Computed values

crystal; system; functional; max. C-H bond length (adsorbate) [Å]; intramolecular C–C bond length of the adsorbed species [Å]; intra-adsorbate C–O bond length [Å]; intra-adsorbate O–H bond length [Å]
CH₃CH₂OH(ad) on an Ir(111) slab preloaded with 1.9 C5H4Et groups per nm²; 1.61 nm² cell; rev-vdW-DF2; 1.11; 1.52; 1.43; 0.99